Computed values

When Zr substituting for Hf adjacent to Sc substituting for Hf in monoclinic hafnia (charge +1, spin 1, about C1 symmetry, nucleus: Hf with 7 O at 2.04 to 2.24 Å, 2.16 Å from the atom with the most spin) is calculated with PBEsol on HSE06 geometries (remark: the isotropic part lacks core polarization), the isotropic ¹⁷⁷Hf hyperfine coupling a is -7.07 MHz and the axial ¹⁷⁷Hf hyperfine coupling b (A∥ = a + 2b) is -0.20 MHz.